We ran r2SCAN+rVV10 on Ga on Mo's site in 2H-MoTe2 (P63/mmc) and found that its nearest-neighbour distance d_NN of Ga (neighbour: Te), charge -2 is 2.74 Å and its Δr(Ga) from the lattice site, q = -2 is 0.12 Å.